Within r²SCAN+U, NbWO5 (C2/c) is found to have an avg. Bader vol. (Nb) of 9.1 Å^3, an avg. Bader vol. (W) of 10.0 Å^3 and an avg. Bader vol. (O) of 13.3 Å^3.
HfTiRhIr (F-43m) was studied in r²SCAN, where its E$_f$ equals -0.87 eV atom⁻¹.
Within r²SCAN, Sc$_3$Au$_4$Ga$_2$ (C2/m, no. 12) is found to have a real part of the dielectric function at 633 nm of -0.55 and an imaginary relative permittivity (2nk) at 633 nm of 14.
ullmannite-type IrSbSe was studied in r²SCAN, where its valence-band separation E$_{v1}$ − E$_{v2}$ equals 0.13 eV.